Calculated properties

crystal & symmetry & case & theory & remark & result \\
\hline
hexagonal GaN & P6$_3$mc & beryllium on the gallium sublattice at a threading mixed dislocation with b = 1/3⟨11-23⟩, b = (1/3)⟨11-23⟩, u = [0001], gliding on (1-100), lowest-energy core of those found, linear defect density 1/(10.4 Å) & DFT-r2SCAN & - & d$_{NN}$(Be) at the dislocation core, q = -1 1.59 Å; Loewdin partial charge of the beryllium atom at the dislocation core, for overall defect charge -1 1.58 e; distance of the lowest-energy site from the dislocation core centre, charge state -1 4.8 Å; excess Voronoi volume, in the undecorated dislocation core, of the lowest-energy site for defect charge -1 8.5 % \\
hexagonal Ru & P6$_3$/mmc & Mg_Ru + O_i defect complex, 96-site cell, d$_{pair}$ = 3.11 Å, 2 host neighbors in common, CN(O–Ru) = 4 & DFT-r2SCAN & - & excess relaxation volume of the pair over the two separated defects combined 0.0 Å3; greatest distance moved by a host atom 0.38 Å; Mg Bader charge 1.53 e; minimum Mg-Ru distance 2.68 Å; distance of the magnesium atom from its nominal lattice position 0.02 Å; O Bader charge -0.96 e \\
4H-SiC & - & $\mathrm{V_{Si}}$-$\mathrm{B_{Si}}$, most stable configuration of each charge state & DD-r2SCAN & the spin is unsure; the pair may not be bound; not checked against measurements & relaxation volume for q = -3, E$_F$ at the VBM -1.6 Å3; relaxation volume for q = -3, E$_F$ at the CBM -3.1 Å3; gradient of formation energy against tensile biaxial strain, (001) plane, charge -3, p-type limit (E$_F$ at VBM) 157 meV/%; strain derivative of the defect formation energy for uniaxial stress along [100] (tensile strain positive), charge state -3, E$_F$ at the VBM, minimum over defect orientations 32 meV/%; upper limit over orientations of the formation energy vs. tensile strain slope, uniaxial stress along [100], charge -3, Fermi energy at the valence band edge 87 meV/% \\
rutile GeO2 & P42/mnm & Sr on Ge's site & DD-RSH-CAM & a charge may not be stable & E$_{ZPL}$ (electron capture, initial charge -1) 3.11 eV; Franck–Condon relaxation energy on electron trapping by the -1 charge state 1.61 eV; average phonon energy for electron capture in charge state -1 66 meV; lower bound to the Huang-Rhys S factor for electron capture at a centre in charge state -1 24.5; classical ΔE$_b$ for nonradiative electron capture at charge -1 0.35 eV; luminescence peak if a centre of charge -1 captures an electron radiatively 1.50 eV \\
a-In–Ga–Zn–O with cation ratio In:Ga:Zn = 2:1:3 & - & In atom (neighbours O at 2.07, 2.14, 2.19 and 2.24 Å; H at 1.89 Å; nearest metal Zn at 2.99 Å; 1.89 Å from the defect) at an O vacancy holding two H (charge +2; as one H on metal and a hydroxyl; the missing O was bonded to 4 In; nearest metals In at 2.2 Å, In at 2.2 Å, In at 2.5 Å, Zn at 3.0 Å and In at 3.1 Å) & LAK on r2SCAN geometries & such values missed their lab check, which had only other elements; a learned potential made the glass; includes a lasting rearrangement of the glass & quadrupole coupling constant C_Q of ¹¹⁵In 269 MHz; EFG tensor asymmetry 0.57 \\
an O vacancy near the interface of HfO2 on GaAs(110) & - & 2.0 Å into the amorphous HfO2 from interface 1, the upper (110) face of GaAs against HfO2, at a site bonded to 3 Hf & DFT-r2SCAN & one site in one model; the same calculation in HSE06 missed its lab check & effective Hubbard correlation energy U of the defect at charge 0 0.88 eV; effective Hubbard correlation energy U of the defect at charge -1 -0.59 eV \\
α-quartz SiO2(0001) with 9.7 geminal silanols per nm² & - & etch step (*O)SiF3 + HF(g) + NH3(g) → *OH + NH3(g) + SiF4(g) (HF breaking the last Si-O back bond, with NH3 as the proton's relay; once the site has reacted with 1 HF), 1.44 nm² cell & rev-vdW-DF2//r2SCAN+rVV10 & not checked against measurements; a proton is already shared or passed in the adsorbed state & co-adsorption energy of both molecules before reaction (negative if bound) -1.39 eV \\
rhombohedral perovskite LaAlO$_3$ & - & $\mathrm{V_{La}}$-$\mathrm{N_{O}}$, most stable configuration of each charge state & DFT-HSE06 & rough, as the host's stress is far from linear; not checked against measurements & min eig(P$_{ij}$), elastic dipole tensor, q = +2, E$_F$ − E$_{VBM}$ = 0 (positive for expansion) 2.8 eV; elastic dipole P$_{mid}$ (intermediate eigenvalue, positive for outward expansion of the crystal), charge +2, E$_F$ = VBM 7.6 eV; P$_{max}$(q = +2, E$_F$ = E$_{VBM}$), largest eigenvalue of the elastic dipole tensor (positive = expansion) 15.3 eV \\
the reaction SiH2I2* → SiH2I* + I* on Co/Si-terminated CoSi(100) precovered with 2.6 acac per nm² & - & 1.56 nm² cell, acac: acetylacetonate & r2SCAN+rVV10//rev-vdW-DF2 & the same calculation in rev-vdW-DF2 missed its lab check on clean surfaces' barriers; the layer rearranges into a higher form than its reference, and a lower one may exist; the slab's lower magnetic state isn't used & reverse activation barrier from the separately adsorbed products 0.30 eV \\
BF3 adsorbed on fluorinated monoclinic ZrO2(-111), with 18.0 F per nm² & - & coverage 0.75 per nm², intact & r2SCAN+rVV10 & the surface is metastable, as it has a lower form; a bond of the surface opens & minimum F-Zr distance between adsorbate F and surface Zr 2.23 Å; minimum B-F distance between adsorbate B and surface F 1.56 Å; largest change in boron-fluorine bond length on adsorption 0.152 Å \\
Zn/Sb co-substituted anatase TiO$_2$ with 1 Zn and 2 Sb on the Ti sublattice per 16 f.u. & - & lowest-energy configuration found, zero stress & DFT-PBEsol & the same calculation in r2SCAN+rVV10 missed its lab check; the rutile cell can't hold a distortion that may lower it; these methods wrongly put other TiO2 phases below rutile & energy with the rutile phase taken as zero -7.1 meV per formula unit \\
the gas-phase abstraction Si(OCH3)4 + OH → Si(OCH2)(OCH3)3 + H2O & - & - & PW6B95-D3(BJ)//ωB97X-D3(BJ) & - & enthalpy of reaction at 298 K -86.1 kJ mol⁻¹ \\
hydroxyl-terminated alpha-Al$_2$O$_3$(1-102) with 4.1 terminal and 4.1 bridging OH groups per square nanometer & - & surface O atom (bonded to 2 H and Al; accepting an H bond from O, donating an H bond to O; 0.2 Å above the adsorbate-free surface's top heavy atom) beside reacted HBr (split into Br (on Al) and H (on O)), surface concentration Γ = 0.82 nm⁻² & r2SCAN+rVV10 & other products may be lower & minimum O–H bond length 0.97 Å; longest O–H bond length 1.04 Å; oxygen–aluminum bond length 1.92 Å; H···O hydrogen-bond length (as donor) 1.50 Å; r(H···A) as hydrogen-bond acceptor from O–H 2.30 Å \\
an extra Pd atom in amorphous HfO2 & - & charge +2, Fermi level at mid-gap, mean over cells' lowest sites & DFT-r2SCAN & not checked against measurements; a learned potential made the glass; the glass settled further in some cells & E$_{sol}$ vs. bulk Pd 2.58 eV; solution energy referenced to the isolated Pd atom -1.51 eV \\
hydroxylated m-HfO$_2$(-111) with 2.3 terminal OH, 2.3 bridging OH and 2.3 H$_2$O per nm² & - & C atom (bonded to 3 H and C; one of 2 alike) of intact adsorbed iPrOH, surface concentration Γ = 0.76 nm⁻² & HSE06 ΔSCF on r2SCAN+rVV10 geometries & not checked against measurements & C 1s CLS referenced to C bonded to 3 H and C in the free iPrOH molecule, mean of 2 such atoms -0.40 eV \\
reactant complex of the gas-phase ligand exchange Sb(N(CH3)2)3 + SiH2Cl2 → Sb(N(CH3)2)2Cl + SiH2ClN(CH3)2 & - & total electron spin 0 & PBE0-D3(BJ)//ωB97X-D3(BJ) & not checked against measurements & H − H(separated reactants) at 298 K -34.5 kJ mol⁻¹ \\
•Ge≡Ge3 defect near the GeO$_2$/Ge(001) interface & - & 0.9 Å into the Ge from interface 1, total charge 0, reaction: Ge-Cl + H2O → Ge-OH + HCl & r2SCAN+rVV10 + transition-state theory with a kT/h prefactor & one path at one site in one model; not checked against measurements & log10(k$_{forward}$ [s⁻¹]), ZPE included, at 125 °C 2.2; log10(k$_{forward}$ [s⁻¹]), ZPE included, at 400 °C 6.8 \\
amorphous In-Zn oxide (In:Zn = 1:5) & - & In atom (bonded to 5 O at 2.06 to 2.37 Å), defect-free, quenched sample 4 & r2SCAN with semicore states & such values missed their lab check, which had only other elements; a learned potential made the glass & quadrupole coupling constant C_Q of ¹¹⁵In -275 MHz \\
amorphous Ga-Zn oxide (Ga:Zn = 1:1) & - & Ga atom (neighbours O at 1.85, 1.88, 1.92 and 2.19 Å; H at 1.61 Å; nearest metal Ga at 2.86 Å; 1.61 Å from the defect) at an O vacancy holding two H (charge 0; as two H on metals; the missing O was bonded to 2 Ga and 1 Zn; nearest metals Ga at 1.8 Å, Ga at 1.9 Å, Zn at 2.4 Å, Zn at 2.6 Å and Ga at 3.4 Å) & DFT-r2SCAN & such values missed their lab check; a learned potential made the glass; includes a lasting rearrangement of the glass & quadrupole interaction constant C_Q of the ⁷¹Ga nucleus -17.4 MHz; EFG tensor asymmetry 0.39 \\
EtOH adsorbed on bare tetragonal SrTiO3(001), TiO2-ended & - & associative (non-dissociative) adsorption at 0.83 nm⁻² & r2SCAN+rVV10 & the real surface's reconstruction is left out & adsorption-induced deformation energy of the surface 0.16 eV; adsorbate contribution to the deformation energy 0.04 eV; interaction energy between the deformed adsorbate and the deformed surface -1.43 eV; non-local dispersion part of the adsorption energy -0.25 eV \\
Nb4 cluster on Ag(111) & - & adsorbed without reacting with the surface & RPBE & the same calculation in r2SCAN+rVV10 missed its lab check & ΔE(upright or heaped − flat-lying) 0.49 eV \\
HfF$_4$ (bulk) & C2/c & etch reaction HfF4(s) + NH3(g) → HfF3(NH2)(g) + HF(g) & HSE06-D3(BJ)//r2SCAN+rVV10 & only r2SCAN+rVV10 has a lab check's verdict & overall energy of reaction per atom etched 3.49 eV \\
zero-bias junction of FE HfO$_2$(001) (Pca2_1) with Ti-terminated TiN(111) on both sides & - & 8 cation planes thick, rock-salt TiN strained to fit the film, abrupt single-domain model, polarization counted from cubic fluorite, with 1/2 O removed and 1/2 N added for each outermost cation at its top interface & RPBE on r2SCAN+rVV10 geometries & not checked against measurements; a band edge is near the Fermi level in r2SCAN+rVV10, so carriers may spill into the film; electrons in the film probably pin an interface's barrier; such voltages were far off in lab checks, mostly with the wrong sign & built-in voltage (Φ$_{Bn}$,top − Φ$_{Bn}$,bottom)/q at D = 0 -0.25 V \\
the gas-phase protolysis Ir(Me-amd)(CO)2 + HCOOH → Ir(HCOO)(CO)2 + HMe-amd & - & HMe-amd: N,N'-dimethylacetamidine, Me-amd: N,N'-dimethylacetamidinate & ωB97M-V//ωB97X-D3(BJ) & this method missed its lab check on activation energies; the saddle lies below the separated products & H(TS) − H(separated reactants) at 298 K on the singlet (S = 0) surface 15.4 kJ mol⁻¹ \\
clean (111) surface of Cu & - & reaction F* + SiMe3* → SiMe3F (ligand's removal by a reducing agent's fragment; following SiMe3F → SiMe3* + F*; the grafted Si is bonded to three Cu of the surface), surface cell area 0.88 nm² & r2SCAN+rVV10 & not checked against measurements & barrier height 0.79 eV; ΔE‡_rev (adsorbed products) 1.57 eV \\
a-In–Ga–Zn–O with cation ratio In:Ga:Zn = 1:1:2 & - & O atom (neighbours Zn at 1.88 Å (which has 3 O), Zn at 1.99 Å (4 O), In at 2.25 Å (6 O), In at 2.53 Å (5 O); 2.4 Å from the defect) at an O vacancy (charge +2; the missing O was bonded to 1 Ga and 3 Zn; nearest metals Zn at 2.1 Å, Zn at 2.3 Å, Ga at 2.9 Å, Zn at 2.9 Å and Zn at 3.4 Å) & LAK with a full core hole on r2SCAN geometries & such values missed their lab check; a learned potential made the glass & O K-edge NEXAFS onset shift referenced to the same atom without the defect -0.13 eV; ΔE$_{centroid}$ (O K-edge XAS, relative to the same atom without the defect) -0.22 eV \\
wurtzite Zn$_{0.67}$Mg$_{0.33}$O doped with Ga (4.17% of cation sites), charge-compensated by cation vacancies (2.08% of cation sites) & - & unstressed, disorder represented by a single Zn$_{29}$Mg$_{16}$Ga$_2$O$_{48}$ quasirandom cell & DFT-r2SCAN & the same calculation in r2SCAN+rVV10 missed its lab check & high-frequency dielectric constant perpendicular to the c axis 3.58; optical dielectric constant along the c-axis 3.64 \\
Ti(CH$_3$)Cl$_3$* → TiCl$_3$* + CH$_3$* on C54-TiSi$_2$(111) (Si-terminated) with 8.8 Si/nm² preadsorbed & - & 1.36 nm² surface supercell & harmonic transition-state theory on r2SCAN+rVV10//rev-vdW-DF2 & the same calculation in rev-vdW-DF2 missed its lab check on clean surfaces' barriers; may be too fast, as any rise to the separated fragments isn't counted & log10 k$_f$(200 °C) in s⁻¹ 9.3; log10 k$_f$(300 °C) in s⁻¹ 9.7; log10 k$_f$(400 °C) in s⁻¹ 10.1; log10 of the reactive sticking probability at 300 °C -3.0 \\
regular Si-N bond near the interface of nitrided SiO$_2$ on the polar faces of 4H-SiC & - & 1.6 Å into the amorphous SiO2 from interface 1, the Si face, (0001), of 4H-SiC against nitrided SiO2, total charge 0, reaction: Si-N + H2 → Si-H + H-N & RPBE + transition-state theory with a kT/h prefactor & one path at one site in one model; may include a change elsewhere in the stack; not checked against measurements & log10(k$_{forward}$ [s⁻¹]), ZPE included, at 125 °C -18.4; log10(k$_{forward}$ [s⁻¹]), ZPE included, at 400 °C -5.4; base-10 logarithm of the reverse rate constant (s⁻¹) including zero-point energy at 125 °C -1.3; base-10 logarithm of the reverse rate constant (s⁻¹) including zero-point energy at 400 °C 4.8 \\
wurtzite-structure AlN containing 16.7 at.% zinc and 16.7 at.% titanium relative to total cations & - & 0% biaxially strained (0001) film, disorder represented by a single Al$_{32}$Zn$_8$Ti$_8$N$_{48}$ SQS, concerted polarization flip through the flat-layered hexagonal structure & r2SCAN+rVV10 & not checked against measurements & energy barrier for polarization reversal 328.2 meV per formula unit; ΔE between final and initial polarization states, E$_{final}$ − E$_{initial}$, with dopants kept on their original sites -2.4 meV per formula unit; spontaneous polarisation along c, taken as half the switched charge 128.8 μC/cm2 \\
trigonal Ta$_2$C & P-3m1 & $\mathrm{Li_{i}}$ & RPBE on r2SCAN geometries & not checked against measurements & E$_{sol}$(Li) vs. bulk Li 3.57 eV \\
initially adsorbate-free TiN(100) slab with H added at an areal density of 5.6 nm⁻² & - & recoil ejection of TiH from the surface, centre-of-mass kick of 8.847 eV on TiH along the outward normal, anchored by 4 Ti-N and 1 Ti-H bonds, Ti lying 2.19 Å under the highest atom, 0.71 nm² cell, 0 K, one trajectory & r2SCAN molecular dynamics & - & ΔPE at 102.74 fs 7.12 eV; ΔPE at 131.24 fs 7.30 eV \\